DFT results

According to r²SCAN on r²SCAN+rVV10 geometries, an F atom (bonded to N; one of 3 alike) of intact adsorbed NF3 on clean (-111) face of HfO2 in the monoclinic phase (surface coverage 0.76 nm⁻²) (remark: at best metastable, as a reacted form is lower) has a Q_Bader of F (ground state) of -0.28 e.

According to r²SCAN on r²SCAN+rVV10 geometries, an F atom (bonded to Mo; one of 5 alike) of intact adsorbed MoF6 on OH/NH-terminated β-Si3N4(0001) with 6.0 OH nm⁻² and 6.0 NH nm⁻² (surface coverage 0.67 nm⁻²) (remark: the surface is metastable, as it has a lower form; a bond of the surface opens; less sure, as electrons probably drifted into a level that the hole pulls down) has a Q_Bader of F (final state, incl. core-hole charge) of 0.04 e and a number of electrons gained by the adsorbate on core-hole formation from Bader analysis, which overestimates the charge transfer of 0.29.